Relaxed structures from a DFT study of the reaction PH2* → PH* + H* (decomposition of an adsorbed fragment; the group's H moves to a surface Ge atom that is two bonds from its site, and its P atom bonds to a surface Ge atom that is two bonds from its site) at the two atoms of one dimer (Ge-PH2 and Ge-H) on otherwise clean Ge(001)-2×1, strained by −1.5% in its plane

They can include metastable forms and reference structures, such as a clean host or a free molecule. Learned potentials proposed many of the starting structures, and made any amorphous part.

A slab (Ge112H35P), relaxed in r2SCAN+rVV10 with the first 64 atoms held:
148
Lattice="15.761 0 0 0 15.761 0 0 0 25" pbc="T T F"
H 1.97 0.81 6
H 5.91 0.81 6
H 9.851 0.81 6
H 13.791 0.81 6
H 1.97 3.13 6
H 5.91 3.13 6
H 9.851 3.13 6
H 13.791 3.13 6
H 1.97 4.751 6
H 5.91 4.751 6
H 9.851 4.751 6
H 13.791 4.751 6
H 1.97 7.07 6
H 5.91 7.07 6
H 9.851 7.07 6
H 13.791 7.07 6
H 1.97 8.691 6
H 5.91 8.691 6
H 9.851 8.691 6
H 13.791 8.691 6
H 1.97 11.01 6
H 5.91 11.01 6
H 9.851 11.01 6
H 13.791 11.01 6
H 1.97 12.631 6
H 5.91 12.631 6
H 9.851 12.631 6
H 13.791 12.631 6
H 1.97 14.951 6
H 5.91 14.951 6
H 9.851 14.951 6
H 13.791 14.951 6
Ge 1.97 1.97 7.013
Ge 5.91 1.97 7.013
Ge 9.851 1.97 7.013
Ge 13.791 1.97 7.013
Ge 1.97 5.91 7.013
Ge 5.91 5.91 7.013
Ge 9.851 5.91 7.013
Ge 13.791 5.91 7.013
Ge 1.97 9.851 7.013
Ge 5.91 9.851 7.013
Ge 9.851 9.851 7.013
Ge 13.791 9.851 7.013
Ge 1.97 13.791 7.013
Ge 5.91 13.791 7.013
Ge 9.851 13.791 7.013
Ge 13.791 13.791 7.013
Ge 0 1.97 8.442
Ge 3.94 1.97 8.442
Ge 7.88 1.97 8.442
Ge 11.821 1.97 8.442
Ge 0 5.91 8.442
Ge 3.94 5.91 8.442
Ge 7.88 5.91 8.442
Ge 11.821 5.91 8.442
Ge 0 9.851 8.442
Ge 3.94 9.851 8.442
Ge 7.88 9.851 8.442
Ge 11.821 9.851 8.442
Ge 0 13.791 8.442
Ge 3.94 13.791 8.442
Ge 7.88 13.791 8.442
Ge 11.821 13.791 8.442
Ge 11.873 -0.001 9.873
Ge 15.74 0.001 9.869
Ge 3.956 3.94 9.868
Ge 7.833 3.94 9.869
Ge 11.841 3.939 9.863
Ge 15.703 3.94 9.869
Ge 3.996 7.882 9.867
Ge 7.86 7.881 9.862
Ge 11.867 7.88 9.867
Ge 15.745 7.881 9.867
Ge 3.96 11.82 9.869
Ge 7.825 11.822 9.871
Ge 11.835 11.824 9.862
Ge 15.707 11.822 9.866
Ge 3.995 15.759 9.866
Ge 7.868 15.759 9.865
Ge 1.993 0.001 11.208
Ge 9.871 0.004 11.221
Ge 1.945 3.94 11.212
Ge 9.838 3.945 11.209
Ge 1.995 7.882 11.212
Ge 9.865 7.877 11.207
Ge 1.947 11.82 11.209
Ge 9.831 11.819 11.21
Ge 13.813 0.006 11.389
Ge 5.891 3.942 11.377
Ge 13.765 3.935 11.383
Ge 5.932 7.887 11.378
Ge 13.809 7.877 11.374
Ge 5.887 11.815 11.389
Ge 13.764 11.829 11.372
Ge 5.936 15.75 11.374
Ge 1.969 1.969 12.62
Ge 9.877 1.979 12.612
Ge 1.97 5.911 12.619
Ge 9.848 5.909 12.599
Ge 1.97 9.852 12.621
Ge 9.821 9.851 12.592
Ge 1.968 13.791 12.613
Ge 9.848 13.787 12.625
Ge 5.893 1.962 12.835
Ge 5.9 5.914 12.847
Ge 13.795 5.911 12.85
Ge 13.806 9.855 12.832
Ge 13.776 1.971 12.871
Ge 5.922 9.848 12.868
Ge 5.909 13.789 12.861
Ge 13.792 13.79 12.856
Ge 11.736 9.831 14.149
Ge 3.862 1.832 14.22
Ge 11.719 1.875 14.22
Ge 7.955 1.987 14.166
Ge 0.073 2.105 14.215
Ge 0.076 5.774 14.217
Ge 7.975 5.913 14.151
Ge 11.724 5.908 14.162
Ge 3.862 6.046 14.22
Ge 3.867 9.716 14.218
Ge 7.992 9.945 14.196
Ge 0.075 9.986 14.219
Ge 7.953 13.631 14.232
Ge 0.079 13.657 14.215
Ge 3.857 13.923 14.215
Ge 11.746 13.934 14.226
Ge 0.977 0.002 15.019
Ge 2.962 3.94 15.02
Ge 0.975 7.879 15.02
Ge 2.954 11.817 15.018
Ge 10.787 11.868 15.049
Ge 8.915 15.702 15.044
Ge 11.137 3.916 15.447
Ge 8.634 3.951 15.444
Ge 11.056 7.878 15.437
Ge 8.565 7.907 15.45
Ge 11.291 0.019 15.853
Ge 0.581 3.937 15.858
Ge 3.356 7.883 15.861
Ge 0.574 11.823 15.86
Ge 8.412 11.777 15.863
Ge 3.358 15.756 15.861
H 8.038 3.934 16.86
H 11.644 7.905 16.857
H 6.422 7.825 17.144
P 7.773 7.889 17.608

A slab (Ge112H37P), relaxed in r2SCAN+rVV10 with the first 64 atoms held:
150
Lattice="15.761 0 0 0 15.761 0 0 0 25" pbc="T T F"
H 1.97 0.81 6
H 5.91 0.81 6
H 9.851 0.81 6
H 13.791 0.81 6
H 1.97 3.13 6
H 5.91 3.13 6
H 9.851 3.13 6
H 13.791 3.13 6
H 1.97 4.751 6
H 5.91 4.751 6
H 9.851 4.751 6
H 13.791 4.751 6
H 1.97 7.07 6
H 5.91 7.07 6
H 9.851 7.07 6
H 13.791 7.07 6
H 1.97 8.691 6
H 5.91 8.691 6
H 9.851 8.691 6
H 13.791 8.691 6
H 1.97 11.01 6
H 5.91 11.01 6
H 9.851 11.01 6
H 13.791 11.01 6
H 1.97 12.631 6
H 5.91 12.631 6
H 9.851 12.631 6
H 13.791 12.631 6
H 1.97 14.951 6
H 5.91 14.951 6
H 9.851 14.951 6
H 13.791 14.951 6
Ge 1.97 1.97 7.013
Ge 5.91 1.97 7.013
Ge 9.851 1.97 7.013
Ge 13.791 1.97 7.013
Ge 1.97 5.91 7.013
Ge 5.91 5.91 7.013
Ge 9.851 5.91 7.013
Ge 13.791 5.91 7.013
Ge 1.97 9.851 7.013
Ge 5.91 9.851 7.013
Ge 9.851 9.851 7.013
Ge 13.791 9.851 7.013
Ge 1.97 13.791 7.013
Ge 5.91 13.791 7.013
Ge 9.851 13.791 7.013
Ge 13.791 13.791 7.013
Ge 0 1.97 8.442
Ge 3.94 1.97 8.442
Ge 7.88 1.97 8.442
Ge 11.821 1.97 8.442
Ge 0 5.91 8.442
Ge 3.94 5.91 8.442
Ge 7.88 5.91 8.442
Ge 11.821 5.91 8.442
Ge 0 9.851 8.442
Ge 3.94 9.851 8.442
Ge 7.88 9.851 8.442
Ge 11.821 9.851 8.442
Ge 0 13.791 8.442
Ge 3.94 13.791 8.442
Ge 7.88 13.791 8.442
Ge 11.821 13.791 8.442
Ge 11.898 7.861 9.846
Ge 11.87 11.841 9.842
Ge 15.722 -0.001 9.874
Ge 3.96 3.944 9.88
Ge 7.835 3.944 9.879
Ge 11.815 3.948 9.884
Ge 15.692 3.941 9.872
Ge 3.987 7.871 9.856
Ge 7.865 7.876 9.853
Ge 15.752 7.878 9.865
Ge 3.952 11.829 9.858
Ge 7.836 11.825 9.858
Ge 15.714 11.825 9.865
Ge 3.992 15.756 9.876
Ge 7.86 15.758 9.87
Ge 11.844 15.752 9.893
Ge 1.981 0.003 11.208
Ge 1.938 3.937 11.212
Ge 9.892 7.828 11.153
Ge 1.998 7.88 11.214
Ge 1.951 11.82 11.214
Ge 9.862 11.878 11.156
Ge 9.811 3.974 11.266
Ge 5.924 7.853 11.349
Ge 9.833 15.74 11.264
Ge 13.751 3.937 11.393
Ge 5.903 3.951 11.402
Ge 13.824 7.871 11.374
Ge 5.886 11.838 11.353
Ge 13.782 11.839 11.377
Ge 5.941 15.749 11.392
Ge 13.792 15.757 11.405
Ge 10.007 9.853 12.39
Ge 1.962 1.968 12.623
Ge 9.874 1.973 12.621
Ge 1.956 5.908 12.619
Ge 2.005 9.85 12.624
Ge 1.954 13.794 12.614
Ge 9.802 5.961 12.68
Ge 9.816 13.76 12.692
Ge 5.887 9.846 12.758
Ge 13.846 9.853 12.816
Ge 5.894 1.964 12.856
Ge 13.763 1.969 12.879
Ge 5.914 5.926 12.894
Ge 13.777 5.915 12.865
Ge 5.906 13.773 12.883
Ge 13.754 13.788 12.891
Ge 8.084 9.834 13.765
Ge 11.762 9.861 14.077
Ge 3.853 1.833 14.227
Ge 11.702 1.88 14.235
Ge 7.966 1.997 14.182
Ge 0.064 2.098 14.22
Ge 0.067 5.771 14.226
Ge 11.702 5.927 14.196
Ge 3.847 6.043 14.217
Ge 3.907 9.714 14.228
Ge 0.104 9.978 14.211
Ge 0.065 13.649 14.221
Ge 3.844 13.925 14.213
Ge 7.945 6.001 14.323
Ge 11.683 13.86 14.256
Ge 7.907 13.643 14.359
Ge 2.951 3.939 15.028
Ge 0.988 7.873 15.024
Ge 2.971 11.813 15.017
Ge 0.97 15.755 15.021
Ge 8.952 15.724 15.117
Ge 11.104 7.951 15.42
Ge 8.619 8.174 15.437
Ge 8.65 11.479 15.437
Ge 11.125 11.78 15.415
Ge 11.127 3.922 15.453
Ge 8.636 3.957 15.497
Ge 11.327 -0.001 15.858
Ge 0.572 3.932 15.862
Ge 3.372 7.876 15.863
Ge 0.593 11.811 15.858
Ge 3.352 15.754 15.866
H 6.666 9.838 16.733
H 11.675 8.026 16.846
H 8.079 3.869 16.927
H 11.657 3.953 16.897
H 11.667 11.67 16.851
P 8.032 9.834 17.152

A slab (Ge112H35P), relaxed in r2SCAN+rVV10 with the first 64 atoms held:
148
Lattice="15.761 0 0 0 15.761 0 0 0 25" pbc="T T F"
H 1.97 0.81 6
H 5.91 0.81 6
H 9.851 0.81 6
H 13.791 0.81 6
H 1.97 3.13 6
H 5.91 3.13 6
H 9.851 3.13 6
H 13.791 3.13 6
H 1.97 4.751 6
H 5.91 4.751 6
H 9.851 4.751 6
H 13.791 4.751 6
H 1.97 7.07 6
H 5.91 7.07 6
H 9.851 7.07 6
H 13.791 7.07 6
H 1.97 8.691 6
H 5.91 8.691 6
H 9.851 8.691 6
H 13.791 8.691 6
H 1.97 11.01 6
H 5.91 11.01 6
H 9.851 11.01 6
H 13.791 11.01 6
H 1.97 12.631 6
H 5.91 12.631 6
H 9.851 12.631 6
H 13.791 12.631 6
H 1.97 14.951 6
H 5.91 14.951 6
H 9.851 14.951 6
H 13.791 14.951 6
Ge 1.97 1.97 7.013
Ge 5.91 1.97 7.013
Ge 9.851 1.97 7.013
Ge 13.791 1.97 7.013
Ge 1.97 5.91 7.013
Ge 5.91 5.91 7.013
Ge 9.851 5.91 7.013
Ge 13.791 5.91 7.013
Ge 1.97 9.851 7.013
Ge 5.91 9.851 7.013
Ge 9.851 9.851 7.013
Ge 13.791 9.851 7.013
Ge 1.97 13.791 7.013
Ge 5.91 13.791 7.013
Ge 9.851 13.791 7.013
Ge 13.791 13.791 7.013
Ge 0 1.97 8.442
Ge 3.94 1.97 8.442
Ge 7.88 1.97 8.442
Ge 11.821 1.97 8.442
Ge 0 5.91 8.442
Ge 3.94 5.91 8.442
Ge 7.88 5.91 8.442
Ge 11.821 5.91 8.442
Ge 0 9.851 8.442
Ge 3.94 9.851 8.442
Ge 7.88 9.851 8.442
Ge 11.821 9.851 8.442
Ge 0 13.791 8.442
Ge 3.94 13.791 8.442
Ge 7.88 13.791 8.442
Ge 11.821 13.791 8.442
Ge 11.896 7.861 9.847
Ge 11.87 11.842 9.843
Ge 15.725 0 9.873
Ge 3.963 3.944 9.88
Ge 7.835 3.944 9.879
Ge 11.816 3.948 9.884
Ge 15.693 3.941 9.871
Ge 3.986 7.871 9.853
Ge 7.863 7.876 9.853
Ge 15.752 7.879 9.865
Ge 3.953 11.829 9.858
Ge 7.834 11.825 9.859
Ge 15.713 11.825 9.865
Ge 3.994 15.756 9.874
Ge 7.865 15.757 9.875
Ge 11.842 15.75 9.897
Ge 1.983 0.003 11.207
Ge 1.94 3.939 11.21
Ge 9.892 7.822 11.156
Ge 1.998 7.882 11.212
Ge 1.952 11.821 11.212
Ge 9.862 11.878 11.158
Ge 9.813 3.973 11.266
Ge 5.92 7.852 11.345
Ge 9.84 15.737 11.281
Ge 5.903 3.95 11.405
Ge 13.753 3.939 11.392
Ge 13.824 7.872 11.372
Ge 5.885 11.839 11.356
Ge 13.782 11.838 11.377
Ge 5.94 15.749 11.391
Ge 13.794 15.759 11.401
Ge 10.001 9.853 12.388
Ge 1.964 1.97 12.619
Ge 9.867 1.982 12.634
Ge 1.956 5.911 12.616
Ge 2.005 9.852 12.624
Ge 1.955 13.795 12.612
Ge 9.794 5.951 12.687
Ge 9.805 13.741 12.715
Ge 5.882 9.843 12.756
Ge 13.841 9.852 12.816
Ge 5.896 1.961 12.856
Ge 13.768 1.97 12.876
Ge 5.915 5.928 12.893
Ge 13.778 5.917 12.863
Ge 5.907 13.775 12.885
Ge 13.762 13.789 12.886
Ge 8.076 9.824 13.762
Ge 11.762 9.879 14.082
Ge 3.854 1.831 14.224
Ge 11.717 1.891 14.238
Ge 7.959 1.995 14.195
Ge 0.068 2.098 14.215
Ge 0.067 5.771 14.222
Ge 11.71 5.924 14.199
Ge 3.846 6.042 14.214
Ge 3.905 9.712 14.228
Ge 0.102 9.978 14.208
Ge 0.067 13.648 14.22
Ge 3.843 13.923 14.211
Ge 7.938 5.999 14.331
Ge 11.702 13.864 14.261
Ge 7.894 13.631 14.382
Ge 2.95 3.938 15.023
Ge 0.987 7.873 15.02
Ge 2.97 11.811 15.017
Ge 0.97 15.755 15.02
Ge 8.951 15.716 15.11
Ge 11.106 7.955 15.408
Ge 8.619 8.17 15.437
Ge 8.652 11.463 15.442
Ge 11.147 3.927 15.489
Ge 8.642 3.956 15.505
Ge 11.143 11.788 15.458
Ge 11.325 0.005 15.843
Ge 0.571 3.932 15.86
Ge 3.37 7.873 15.862
Ge 0.589 11.809 15.857
Ge 3.351 15.753 15.862
H 6.654 9.822 16.712
H 11.672 8.023 16.835
H 8.07 3.872 16.93
P 8.015 9.819 17.149

A slab (Ge112H35P), relaxed in r2SCAN+rVV10 with the first 64 atoms held:
148
Lattice="15.761 0 0 0 15.761 0 0 0 25" pbc="T T F"
H 1.97 0.81 6
H 5.91 0.81 6
H 9.851 0.81 6
H 13.791 0.81 6
H 1.97 3.13 6
H 5.91 3.13 6
H 9.851 3.13 6
H 13.791 3.13 6
H 1.97 4.751 6
H 5.91 4.751 6
H 9.851 4.751 6
H 13.791 4.751 6
H 1.97 7.07 6
H 5.91 7.07 6
H 9.851 7.07 6
H 13.791 7.07 6
H 1.97 8.691 6
H 5.91 8.691 6
H 9.851 8.691 6
H 13.791 8.691 6
H 1.97 11.01 6
H 5.91 11.01 6
H 9.851 11.01 6
H 13.791 11.01 6
H 1.97 12.631 6
H 5.91 12.631 6
H 9.851 12.631 6
H 13.791 12.631 6
H 1.97 14.951 6
H 5.91 14.951 6
H 9.851 14.951 6
H 13.791 14.951 6
Ge 1.97 1.97 7.013
Ge 5.91 1.97 7.013
Ge 9.851 1.97 7.013
Ge 13.791 1.97 7.013
Ge 1.97 5.91 7.013
Ge 5.91 5.91 7.013
Ge 9.851 5.91 7.013
Ge 13.791 5.91 7.013
Ge 1.97 9.851 7.013
Ge 5.91 9.851 7.013
Ge 9.851 9.851 7.013
Ge 13.791 9.851 7.013
Ge 1.97 13.791 7.013
Ge 5.91 13.791 7.013
Ge 9.851 13.791 7.013
Ge 13.791 13.791 7.013
Ge 0 1.97 8.442
Ge 3.94 1.97 8.442
Ge 7.881 1.97 8.442
Ge 11.821 1.97 8.442
Ge 0 5.91 8.442
Ge 3.94 5.91 8.442
Ge 7.881 5.91 8.442
Ge 11.821 5.91 8.442
Ge 0 9.851 8.442
Ge 3.94 9.851 8.442
Ge 7.881 9.851 8.442
Ge 11.821 9.851 8.442
Ge 0 13.791 8.442
Ge 3.94 13.791 8.442
Ge 7.881 13.791 8.442
Ge 11.821 13.791 8.442
Ge 11.904 7.863 9.842
Ge 11.868 11.841 9.842
Ge 7.863 0 9.874
Ge 15.727 -0.001 9.873
Ge 3.963 3.944 9.879
Ge 7.824 3.942 9.881
Ge 11.808 3.947 9.884
Ge 15.694 3.94 9.871
Ge 3.993 7.87 9.856
Ge 7.866 7.875 9.854
Ge 15.757 7.879 9.863
Ge 3.949 11.829 9.856
Ge 7.834 11.825 9.857
Ge 15.711 11.825 9.866
Ge 3.998 15.758 9.878
Ge 11.847 15.752 9.893
Ge 9.9 7.831 11.149
Ge 1.984 0.002 11.208
Ge 1.94 3.938 11.209
Ge 2.003 7.881 11.213
Ge 1.949 11.821 11.213
Ge 9.86 11.878 11.155
Ge 9.803 3.973 11.267
Ge 5.881 11.84 11.349
Ge 9.84 15.736 11.268
Ge 13.748 3.937 11.385
Ge 5.894 3.952 11.413
Ge 5.927 7.846 11.355
Ge 13.828 7.877 11.369
Ge 13.778 11.838 11.378
Ge 13.795 15.749 11.402
Ge 5.944 15.756 11.401
Ge 10.002 9.853 12.392
Ge 1.961 1.97 12.619
Ge 9.835 1.976 12.644
Ge 1.957 5.909 12.615
Ge 2.005 9.852 12.624
Ge 1.952 13.794 12.614
Ge 9.77 5.959 12.683
Ge 9.81 13.756 12.693
Ge 5.883 9.847 12.751
Ge 13.842 9.852 12.819
Ge 5.905 1.969 12.874
Ge 13.776 1.97 12.866
Ge 5.933 5.925 12.911
Ge 13.789 5.914 12.853
Ge 5.905 13.773 12.88
Ge 13.748 13.785 12.894
Ge 8.073 9.825 13.762
Ge 11.756 9.856 14.079
Ge 3.851 1.834 14.223
Ge 11.733 1.823 14.245
Ge 0.068 2.097 14.22
Ge 7.949 2.104 14.248
Ge 0.071 5.772 14.225
Ge 3.85 6.042 14.212
Ge 11.722 5.958 14.197
Ge 3.907 9.714 14.227
Ge 0.103 9.979 14.21
Ge 0.062 13.646 14.22
Ge 3.844 13.925 14.211
Ge 11.675 13.858 14.256
Ge 7.95 5.9 14.371
Ge 7.904 13.651 14.351
Ge 2.949 3.94 15.024
Ge 0.99 7.875 15.022
Ge 2.971 11.813 15.017
Ge 0.969 15.751 15.021
Ge 8.89 0.008 15.098
Ge 10.781 3.902 15.069
Ge 11.05 7.96 15.424
Ge 8.562 8.141 15.426
Ge 8.639 11.473 15.433
Ge 11.115 11.776 15.416
Ge 0.569 3.932 15.863
Ge 8.42 3.952 15.908
Ge 3.373 7.873 15.86
Ge 0.591 11.81 15.858
Ge 11.271 15.733 15.876
Ge 3.349 15.756 15.862
H 6.652 9.845 16.738
H 11.651 8.005 16.839
H 11.656 11.669 16.853
P 8.022 9.824 17.142

A slab (Ge112H35P), relaxed in r2SCAN+rVV10 with the first 64 atoms held:
148
Lattice="15.761 0 0 0 15.761 0 0 0 25" pbc="T T F"
H 1.97 0.81 6
H 5.91 0.81 6
H 9.851 0.81 6
H 13.791 0.81 6
H 1.97 3.13 6
H 5.91 3.13 6
H 9.851 3.13 6
H 13.791 3.13 6
H 1.97 4.751 6
H 5.91 4.751 6
H 9.851 4.751 6
H 13.791 4.751 6
H 1.97 7.07 6
H 5.91 7.07 6
H 9.851 7.07 6
H 13.791 7.07 6
H 1.97 8.691 6
H 5.91 8.691 6
H 9.851 8.691 6
H 13.791 8.691 6
H 1.97 11.01 6
H 5.91 11.01 6
H 9.851 11.01 6
H 13.791 11.01 6
H 1.97 12.631 6
H 5.91 12.631 6
H 9.851 12.631 6
H 13.791 12.631 6
H 1.97 14.951 6
H 5.91 14.951 6
H 9.851 14.951 6
H 13.791 14.951 6
Ge 1.97 1.97 7.013
Ge 5.91 1.97 7.013
Ge 9.851 1.97 7.013
Ge 13.791 1.97 7.013
Ge 1.97 5.91 7.013
Ge 5.91 5.91 7.013
Ge 9.851 5.91 7.013
Ge 13.791 5.91 7.013
Ge 1.97 9.851 7.013
Ge 5.91 9.851 7.013
Ge 9.851 9.851 7.013
Ge 13.791 9.851 7.013
Ge 1.97 13.791 7.013
Ge 5.91 13.791 7.013
Ge 9.851 13.791 7.013
Ge 13.791 13.791 7.013
Ge 0 1.97 8.442
Ge 3.94 1.97 8.442
Ge 7.881 1.97 8.442
Ge 11.821 1.97 8.442
Ge 0 5.91 8.442
Ge 3.94 5.91 8.442
Ge 7.881 5.91 8.442
Ge 11.821 5.91 8.442
Ge 0 9.851 8.442
Ge 3.94 9.851 8.442
Ge 7.881 9.851 8.442
Ge 11.821 9.851 8.442
Ge 0 13.791 8.442
Ge 3.94 13.791 8.442
Ge 7.881 13.791 8.442
Ge 11.821 13.791 8.442
Ge 11.902 7.863 9.843
Ge 11.866 11.841 9.843
Ge 7.863 0 9.874
Ge 15.728 -0.001 9.873
Ge 3.963 3.944 9.879
Ge 7.824 3.943 9.881
Ge 11.809 3.947 9.884
Ge 15.694 3.94 9.87
Ge 3.991 7.87 9.855
Ge 7.866 7.875 9.855
Ge 15.757 7.879 9.863
Ge 3.947 11.83 9.855
Ge 7.834 11.825 9.858
Ge 15.711 11.825 9.866
Ge 3.998 15.757 9.878
Ge 11.847 15.752 9.893
Ge 1.985 0.002 11.207
Ge 1.94 3.938 11.208
Ge 9.9 7.832 11.152
Ge 2.002 7.881 11.213
Ge 1.949 11.82 11.214
Ge 9.859 11.878 11.159
Ge 9.804 3.975 11.268
Ge 5.879 11.842 11.346
Ge 9.84 15.736 11.268
Ge 13.749 3.936 11.384
Ge 5.894 3.952 11.412
Ge 5.925 7.846 11.352
Ge 13.828 7.875 11.368
Ge 13.778 11.839 11.377
Ge 5.945 15.756 11.401
Ge 13.796 15.75 11.401
Ge 10.003 9.854 12.399
Ge 1.961 1.97 12.618
Ge 9.834 1.976 12.642
Ge 1.957 5.908 12.615
Ge 2.009 9.851 12.625
Ge 1.953 13.794 12.615
Ge 9.769 5.959 12.686
Ge 5.877 9.848 12.746
Ge 9.809 13.758 12.697
Ge 13.847 9.852 12.816
Ge 5.905 1.969 12.873
Ge 13.777 1.969 12.866
Ge 5.931 5.925 12.909
Ge 13.79 5.913 12.852
Ge 5.905 13.772 12.879
Ge 13.751 13.786 12.893
Ge 8.067 9.827 13.756
Ge 11.762 9.855 14.082
Ge 3.851 1.834 14.222
Ge 11.731 1.823 14.243
Ge 0.069 2.095 14.219
Ge 7.95 2.101 14.246
Ge 0.071 5.771 14.225
Ge 3.85 6.044 14.212
Ge 11.724 5.953 14.198
Ge 3.909 9.713 14.231
Ge 0.106 9.977 14.209
Ge 0.064 13.645 14.221
Ge 3.845 13.924 14.21
Ge 11.678 13.865 14.255
Ge 7.946 5.904 14.371
Ge 7.901 13.643 14.355
Ge 2.949 3.941 15.022
Ge 0.994 7.873 15.02
Ge 2.975 11.811 15.019
Ge 0.971 15.749 15.02
Ge 8.886 0.003 15.096
Ge 10.779 3.9 15.069
Ge 11.059 7.959 15.425
Ge 8.568 8.141 15.423
Ge 8.654 11.471 15.433
Ge 11.133 11.78 15.416
Ge 0.57 3.931 15.862
Ge 8.419 3.951 15.906
Ge 3.375 7.873 15.864
Ge 0.592 11.808 15.858
Ge 11.266 15.736 15.877
Ge 3.351 15.756 15.86
H 11.645 8.005 16.846
H 11.659 11.671 16.858
P 7.765 9.832 16.973
H 8.779 9.819 17.973
